First-principles data

| Compound | System | Method | Remark | Shortest Al–Ti interatomic distance across the interface [Å] |
|---|---|---|---|---|
| coincidence interface of Al(111) with Ti(0001) | 13:12 coincidence cell, rotation angle 16.1°, Ti strained by 0.2% and 0.2% | DFT-r2SCAN | an idealized interface; a lower structure may exist; the misfit has moved into the conductor | 2.80 |